Simulation summary

| Crystal | Symmetry | System | Method | Remark | Result |
|---|---|---|---|---|---|
| α-Al2O3 | R-3c | Ge on Al's site next to Ge on Al's site, charge +1, spin 1/2, about C3 symmetry, nucleus: O with 3 Al at 1.85 to 2.00 Å and 1 Ge at 1.89 Å, 1.89 Å from the atom with the most spin, mean of 3 alike | PBEsol on HSE06 geometries | this charge is never the stable one | isotropic ¹⁷O hyperfine coupling a -117 MHz; axial ¹⁷O hyperfine coupling b (A∥ = a + 2b) -17.9 MHz; net spin on the atom (in its Voronoi cell) 0.110 electrons |
| HfO2 | Pca21 | F on O's site next to Si on Hf's site, charge 0, spin 1/2, on the O site with 3 Hf at a mean 2.10 Å, about C1 symmetry, nucleus: O with 1 Si at 1.69 Å and 2 Hf at 2.17 to 2.34 Å, 1.69 Å from the atom with the most spin | DD-PBE0 on HSE06 geometries | this charge is never the stable one; the electron may be partly the host's own | isotropic ¹⁷O hyperfine coupling a -80.0 MHz; axial ¹⁷O hyperfine coupling b (A∥ = a + 2b) -11.1 MHz; quadrupole coupling eQVzz/h of ¹⁷O -3.89 MHz; net spin on the atom (in its Voronoi cell) 0.071 electrons |
| monoclinic zirconium dioxide | - | vanadium substituting for Zr, charge -2, spin 3/2, about C1 symmetry, nucleus: O with 3 Zr at 2.11 to 2.21 Å and 1 V at 2.21 Å, 2.21 Å from the atom with the most spin | HSE06 hybrid DFT | - | isotropic ¹⁷O hyperfine coupling a 1.66 MHz; axial ¹⁷O hyperfine coupling b (A∥ = a + 2b) 0.29 MHz; quadrupole coupling eQVzz/h of ¹⁷O -0.82 MHz; field-gradient asymmetry η 0.43; net spin on the atom (in its Voronoi cell) 0.030 electrons; net s spin on the atom (in its PAW sphere) -0.001 electrons |
| rutile germania | - | Rh substituting for Ge, charge +1, spin 1, about D2h symmetry, nucleus: O with 2 Ge at 1.90 to 1.91 Å and 1 Rh at 1.92 Å, 1.92 Å from the atom with the most spin, mean of 2 alike | PBEsol on HSE06 geometries | - | isotropic ¹⁷O hyperfine coupling a -1.37 MHz; axial ¹⁷O hyperfine coupling b (A∥ = a + 2b) -7.73 MHz; quadrupole coupling eQVzz/h of ¹⁷O 6.81 MHz; net spin on the atom (in its Voronoi cell) 0.118 electrons |